Computed values

[HSE06] TaVSi2As2 in P4mm, +3.6% biaxial strain in (110), no Poisson relaxation: density of states N(E) averaged over approximately EF ± 0.2 eV = 0.184 states/eV per atom, strain-induced change in total energy = 48.90 meV/atom, ⟨σ∥⟩ (tension positive) = 13.12 GPa